{"compound": "delafossite LaCuO2", "space_group": "R-3m", "method": "r²SCAN+U", "shear modulus [GPa]": 27.3, "Young's modulus [GPa]": 75.4}
{"compound": "Cu2 Pb1 S4 Sn1", "space_group": "P31, trigonal", "system": "temperature: 300", "method": "Boltzmann equation in PET-MAD, on a structure that the potential relaxed and DFT didn't", "mean width of the phonons, as a share of their frequency, at 300 K by the Boltzmann equation in a learned potential [%]": 10.42}
{"compound": "Al1 As2 Ge1 Li1 Si6", "space_group": "P3m1, trigonal", "system": "temperature: 300", "method": "Boltzmann equation in the hybrid HSE06", "mean lattice thermal conductivity at 300 K by the Boltzmann equation in HSE06 [W/(m K)]": 25.70, "lattice thermal conductivity in HSE06 at 300 K in the worst direction [W/(m K)]": 3.14, "ratio of the lattice thermal conductivity in HSE06 at 300 K in the best direction to that in the worst": 11.8, "mean width of the phonons, as a share of their frequency, in HSE06 at 300 K [%]": 0.5, "share of the lattice thermal conductivity that is tunnelling between modes at 300 K by the Boltzmann equation in HSE06 [%]": 0.53}
{"compound": "Pt1 S4 Se4 Sn3", "space_group": "P-3m1, trigonal", "system": "(10-10) slab", "method": "r²SCAN+rVV10", "surface energy [J/m2]": 0.66}
{"compound": "KY2AgO4", "space_group": "P-3m1", "system": "temperature: 300", "method": "Boltzmann equation in r²SCAN", "mean lattice thermal conductivity in r2SCAN at 300 K [W/(m K)]": 8.3, "lattice thermal conductivity in its worst direction at 300 K by the Boltzmann equation in r2SCAN [W/(m K)]": 4.88, "ratio of the best direction's lattice thermal conductivity to the worst's at 300 K by the Boltzmann equation in r2SCAN": 2.04, "mean width of the phonons, as a share of their frequency, at 300 K by the Boltzmann equation in r2SCAN [%]": 2.11, "share of the lattice thermal conductivity that is tunnelling between modes at 300 K by the Boltzmann equation in r2SCAN [%]": 2.01}
{"compound": "Li2Cu9NiGa4S16", "space_group": "I-42m", "system": "wavelength: 555, thickness: 200", "method": "r²SCAN, from the optical spectrum", "plasma energy of the free electrons [eV]": 2.33}
{"compound": "Ag1 Zn3", "space_group": "P63/mmc, hexagonal", "system": "(11-20) slab", "method": "r²SCAN", "work function [eV]": 4.33}
{"compound": "Li1 Nb1 O2", "space_group": "P63/mmc, hexagonal", "system": "temperature: 300, grain: 20", "method": "Boltzmann equation in PET-MAD, on a structure that the potential relaxed and DFT didn't", "share of the lattice thermal conductivity that is tunnelling between modes at 300 K by the Boltzmann equation in a learned potential [%]": 1.27, "share of the heat-carrying phonons' scattering that is by four-phonon collisions at 300 K by the Boltzmann equation in a learned potential [%]": 12.7, "free path beyond which half of the heat is carried at 300 K by the Boltzmann equation in a learned potential [nm]": 16.8, "lattice thermal conductivity along a at 300 K by the Boltzmann equation in a learned potential [W/(m K)]": 17.83, "lattice thermal conductivity along b at 300 K by the Boltzmann equation in a learned potential [W/(m K)]": 17.83, "lattice thermal conductivity along c at 300 K by the Boltzmann equation in a learned potential [W/(m K)]": 4.71}